DFT results

Task: estimate the PBEsol result for neutral antisite Pb on the Cd sublattice in a sheet of CdPb3SSe3 (32-atom host supercell) (remark: doubtful).
Answer: electron affinity χ 3.41 eV

Q: What does r2SCAN+rVV10 give for Ta3Ni4 [I4/mmm]?
A: The density of states N(E) averaged over approximately EF ± 0.2 eV is 0.461 states/eV per atom.

Q: What does TM give for the (11-20) surface of Mg2InN [R-3m] (8.0 Å film)?
A: The work function φ is 3.89 eV.

Q: What does PBEsol give for AlCo4Ti5 (110) [No. 123] (6.1-Å-thick slab)?
A: The E_surf is 1.96 J/m².

Task: estimate the MVS result for a neutral missing Si atom (9-fold site) in ZrCo6Si4 [No. 187] (33-atom host supercell).
Answer: density of states N(E) averaged over approximately EF ± 0.4 eV 0.894 states/eV per atom

Task: estimate the PET-OMat-S (machine-learned potential) result for Zn7Ru9Sb8 [No. 225].
Answer: formation energy -0.14 eV atom⁻¹

Q: What does SOGGA give for ZnMnF4 (010) [No. 14] (9.6-Å-thick slab) (remark: not the ground state; doubtful: it includes the strain energy of another functional's geometry)?
A: The E_surf is 0.50 J/m².

Q: What does r²SCAN give for SnAg2BaS2Se2 [No. 5]?
A: The electron effective mass m* is 0.29 m_e.

Task: estimate the HSE06 result for the (001) surface of VAlF5 [Immm] (11.3 Å film).
Answer: average distance from each atom to its closest neighbor 1.819 angstrom, distance between the top and bottom atomic planes of the slab 11.03 angstrom and smallest interatomic separation 1.676 angstrom

Task: estimate the r2SCAN+rVV10 result for a Co substitutional on Pt in 1T-PtS2 (5.56% Co substitution).
Answer: lattice parameter along the a axis 3.550 angstrom, c 4.981 angstrom, mean distance between the dopant and its 6 nearest neighbours 2.283 angstrom and relative change in mean atomic volume -2.945 %

Q: What does PBEsol give for In3RuY3Ge2 (10-10) [No. 189] (18.8-Å-thick slab)?
A: The E_surf is 1.22 J/m².

Q: What does r2SCAN+SOC give for ZnCuPd3 (001) [No. 63] (8.1-Å-thick slab)?
A: The E_surf is 1.61 J/m².

Q: What does r2SCAN+D3(BJ) give for a Se substitutional on I in ZnBeI4 [No. 5] (site fraction 1/24)?
A: The total spin moment ms of the cell is 1 Bohr magnetons and the maximum local spin moment is 0.419 Bohr magnetons.

Q: What does PET-OMAD-S (machine-learned potential) give for V2HfCaO8 [No. 119]?
A: The lowest optical-branch frequency at the BZ center (negative for an imaginary mode) is 89.46 1/cm.

Task: estimate the r²SCAN result for ZnCu2Au (110) [No. 25] (8.7-Å-thick slab).
Answer: E_surf 1.13 J/m²

Q: What does rMS-RPBEl give for AlGa2In3As6 [No. 6]?
A: The computed highest occupied to lowest unoccupied eigenvalue gap is 0.117 eV.

Task: estimate the r2SCAN0 result for Mo substituting for Y in fergusonite YNbO4 [C2/c] (1 in 4) (remark: doubtful: differences from other cells or methods may come from unequal k-meshes, smearings or other settings).
Answer: maximum local spin moment 1.981 Bohr magnetons

Q: What does HSE06 give for an Ir substitutional on Pt in Pt3RhCa2 [No. 166] (site fraction 1/12)?
A: The density of states N(E) averaged over approximately EF ± 0.4 eV is 0.346 states/eV per atom.

Q: What does v2-sregTM give for the (100) surface of Ca3Pt2Au [Cmmm] (4.9 Å film)?
A: The density of states N(E) averaged over approximately EF ± 0.2 eV is 0.221 states/eV per atom.

Q: What does PBEsol give for a neutral missing Ge atom in Zn2MgSrGe2 [No. 164] (vs. pure elements, 24 atoms/cell)?
A: The defect formation energy is 1.44 eV.

Q: What does LDA give for a Cr substitutional on Ti in half-Heusler PtTiGe [No. 216] (25% Cr substitution)?
A: The total spin moment ms of the cell is 2 Bohr magnetons and the maximum local spin moment is 2.424 Bohr magnetons.

Task: estimate the PBEsol result for Sn substituting for V (6-fold site) in Ti2V3C4 [C2/m] (1 in 9).
Answer: density of states N(E) averaged over approximately EF ± 0.4 eV 0.463 states/eV per atom

Task: estimate the r2SCAN+D3(BJ) result for neutral antisite Nb on the Mo sublattice in Mo2NbSi6 [No. 21] (vs. pure elements, 36 atoms/cell).
Answer: defect formation energy -0.25 eV

Q: What does r2SCAN+rVV10 give for a neutral missing Cr atom in Cu7Cr [No. 225] (32-atom host supercell)?
A: The density of states N(E) averaged over approximately EF ± 0.4 eV is 0.345 states/eV per atom, the spin polarisation near the Fermi level is -0.73 %, the total spin moment ms of the cell is 12.57 Bohr magnetons and the maximum local spin moment is 3.559 Bohr magnetons.

Q: What does PET-OMat-S (machine-learned potential) give for ReTcLa2Na4N8 [No. 5]?
A: The maximum zone-centre phonon frequency ω_max of the modelled cell is 921.2 1/cm.

Q: What does r2SCAN+SOC give for AgLa3Mg2 (110) [No. 123] (11.0-Å-thick slab)?
A: The work function φ is 3.02 eV.

Task: estimate the PBEsol result for ZrPd5Zn4 [P4/mmm].
Answer: lowest optical-branch frequency at the BZ center (negative for an imaginary mode) 58.53 1/cm

Task: estimate the optB88-vdW result for Pd5Se4 [No. 14] (remark: doubtful: it includes the strain energy of another functional's geometry).
Answer: formation energy -0.21 eV atom⁻¹

Q: What does r²SCAN give for a Si substitutional on P in a sheet of GeP (site fraction 1/18)?
A: The total spin moment ms of the cell is 1 Bohr magnetons and the maximum local spin moment is 0.222 Bohr magnetons.

Task: estimate the r²SCAN result for Ta2Zr (10-10) [No. 194] (9.6-Å-thick slab).
Answer: computed band gap Eg 0.00 eV

Task: estimate the r²SCAN result for Mn substituting for Ni in BiNiF6 [R-3] (1 in 4) (remark: doubtful).
Answer: total spin moment ms of the cell 7.487 Bohr magnetons and maximum local spin moment 2.586 Bohr magnetons

Q: What does HSE06 give for a Li substitutional on Pd (site 1 of 2) in D022 Pd3Nb [No. 139] (16.7% Li substitution)?
A: The density of states N(E) averaged over approximately EF ± 0.4 eV is 0.378 states/eV per atom.